{"formula": "amorphous SiO2 with 4.1 OH per nm²", "case": "(cyclopentadienyl)tris(dimethylamido)hafnium adsorbed on a full inhibitor layer of bis(dimethylamino)dimethylsilane (bound by SiMe2(NMe2)2 + H* → SiC4H12N* + C2H7N; 2.1 per nm²), less one molecule per cell,, 1.45 nm² cell", "xc": "HSE06-D3(BJ)//r2SCAN+rVV10", "remark": "not checked against measurements; one patch of a glass that a learned potential made; the reference layer relaxed to a lower form; the slab has a lower form", "molecular adsorption energy (negative if bound) [eV]": -0.95}
{"formula": "bare W(110)", "case": "MoO2Cl2 adsorbed on a full inhibitor layer of dichlorodimethylsilane (bound by SiMe2Cl2 → SiC2H6* + 2 Cl*; 2.0 per nm²), 1.48 nm² cell", "xc": "r2SCAN+rVV10", "remark": "not checked against measurements; the inhibitors move aside, over an unknown barrier", "molecular adsorption energy (negative if bound) [eV]": -3.11}
{"formula": "Si(110), with one H on each top Si atom", "case": "SiH3Cl adsorbed, 1.25 nm² cell", "xc": "rev-vdW-DF2//r2SCAN+rVV10", "remark": "not checked against measurements", "molecular adsorption energy (negative if bound) [eV]": -0.22}
{"formula": "OH-terminated amorphous Al2O3 (7.2 OH nm⁻²)", "case": "MoO2Cl2 adsorbed on a full inhibitor layer of benzenethiol (bound by PhSH + OH* → C6H5S* + H2O; 2.7 per nm²), less one molecule per cell,, A = 1.11 nm² per cell", "xc": "HSE06-D3(BJ)//r2SCAN+rVV10", "remark": "not checked against measurements; one patch of a glass that a learned potential made; the slab has a lower form", "molecular adsorption energy (negative if bound) [eV]": -1.43}